Simulation summary

O_i in amorphous InGaZnO4 with a low mass density of 5.24 g/cm³, charge 0, as a peroxide ion, with O bonded to Ga at 1.94 Å, Ga at 1.97 Å, and O bonded to Zn at 1.97 Å, In at 2.34 Å
functional: r2SCAN
remark: a learned potential made the glass
O–O bond length: 1.490 Å
highest harmonic vibrational frequency of the defect atoms (host fixed): 836 cm^-1
mean Bader charge on those oxygen atoms: -0.71 e